Compound & Symmetry & Case & Functional & Work function [eV] & experimental value \\
\hline
BaAg2Ge2 & I4/mmm & (112) surface & GGA-PBE & 3.66 & - \\
AcPt$_{2}$Pb$_{2}$ (110) & P2$_{1}$/m & - & r²SCAN & 3.47 & - \\
fcc scandium (331) & - & - & GGA-PBE & 3.26 & Sc (hcp, P63/mmc): work function = 3.5 eV \\
CsPd3Pb5 & P6/mmm & (0001) surface & r2SCAN+rVV10 & 1.99 & - \\